First-principles data

Calculations on AlCaCuSe3 in Cm with SG4 (remark: without LO-TO splitting) yield a top zone-centre optical mode of 377 cm^-1.